First-principles data

Task: estimate the r2SCAN+SOC result for Cu₆TaNbS₈ (space group P-4m2).
Answer: thermopower S (undoped, a direction, 900 K) 150 uV/K and Seebeck coefficient Sc of the undoped material at 900 K 157 uV/K

Task: estimate the r2SCAN+SOC result for AgIn₅Se₈ (space group P-42m) (remark: The undoped crystal's own electrons and holes change the coefficient by 10 μV/K or more up to 10¹⁸ per cm³ at 600 K and up to 10¹⁹ at 900 K, and the second set's often at heavier doping and lower temperature too. Those values, of which some even have their sign reversed, hang on the gap, and on giving electrons and holes the same relaxation time. r2SCAN usually makes a gap too narrow. HSE06 gives these bands a gap of 1.19 eV).
Answer: thermopower S (undoped, a direction, 600 K) -347 uV/K, thermopower S (undoped, a direction, 900 K) -221 uV/K, Seebeck coefficient Sc of the undoped material at 600 K -543 uV/K and Seebeck coefficient Sc of the undoped material at 900 K -370 uV/K